{"compound": "Si(111)-2×2 with adatoms plus rest atoms, clean", "system": "surface Si atom (bonded to 3 Si, and to C of the adsorbate; 1.3 Å below the adsorbate-free surface's top heavy atom) beside reacted CO (inserted into a surface Si-Si bond), θ = 0.65 nm⁻²", "method": "r²SCAN on r²SCAN+rVV10 geometries", "remark": "the real surface's full reconstruction is left out; other products may be lower", "ground-state Bader charge of Si [e]": 0.52, "Bader charge of Si with the core hole (hole charge included) [e]": -0.74}
{"compound": "(0001) face of beta-Si3N4 bearing 6.0 NH2 and 6.0 NH species per square nanometre", "system": "Si atom (in C4H13N2Si; bonded to H and 2 N, and to N of the surface) of the adsorbed product of the step N-SiH2(NHtBu)* + NH2 → N-SiH(NH2)(NHtBu)* + H (earlier: SiH2(NHtBu)2 binds at N-H and loses NHtBu as tBuNH2), θ = 0.67 nm⁻²", "method": "r²SCAN on r²SCAN+rVV10 geometries", "remark": "the product may have lower forms", "ground-state Bader charge of Si [e]": 2.99, "Bader charge of Si with the core hole (hole charge included) [e]": 2.78, "change in adsorbate Bader electron population from the ground state to the core-hole state (overestimates electron transfer)": 0.33}
{"compound": "α-cristobalite SiO2(101) with 4.9 Si-H per nm²", "system": "surface Si atom (bonded to H and 2 O, and to O of the adsorbate; 0.4 Å above the adsorbate-free surface's top heavy atom) beside adsorbed atomic O, coverage 0.61 per nm²", "method": "r²SCAN on r²SCAN+rVV10 geometries", "remark": "at best metastable, as a reacted form is lower; a bond of the surface opens", "ground-state Bader charge of Si [e]": 3.10, "Bader charge of Si with the core hole (hole charge included) [e]": 3.04}